First-principles data

Compound  Symmetry  Method  Remark  Undoped a-axis Seebeck coefficient at 300 K [uV/K]  Undoped a-axis Seebeck coefficient at 600 K [uV/K]
Ba₂Ca₂BiAsO  No. 107  r2SCAN + spin-orbit coupling  The undoped crystal's own electrons and holes change the coefficient by 10 μV/K or more up to 10¹⁹ per cm³ at 600 K and up to 10¹⁹ at 900 K, and the second set's often at heavier doping and lower temperature too. Those values hang on the gap, and on giving electrons and holes the same relaxation time. r2SCAN usually makes a gap too narrow. HSE06 gives these bands a gap of 0.39 eV  -6  -1